Simulation summary

Compound  System  Method  Remark  Initial-state ΔBE(O 1s) vs. the O mean in the defect-free film [eV]  Defect-induced initial-state shift in the O 1s binding energy of the same atom [eV]
amorphous InGaZnO4 of low density (5.24 g/cm³)  O atom (bonded to 2 In and 1 Ga; 2.86 Å from the defect) at interstitial H (charge -1; as H on metal; nearest metals Ga at 1.6 Å, In at 2.0 Å, Ga at 2.9 Å, Ga at 3.1 Å and Ga at 3.1 Å)  DFT-r2SCAN  not checked against measurements; a learned potential made the glass; usually not the lowest form at this charge; without the cell's charged background, about 0.2 eV higher per unit of positive charge; with the core hole its sign may differ  -0.19  -0.22